Simulation summary

LiSH·H2O in C2/m by r2SCAN+rVV10 => Li-site Vzz -0.101 ×10²¹ V/m², EFG asymmetry parameter η at the Li site 0.22, magnitude of the Li quadrupole coupling constant 0.098 MHz, highest Li NQR frequency 0.049 MHz, O-site Vzz -11.5 ×10²¹ V/m², EFG asymmetry parameter η at the O site 0.92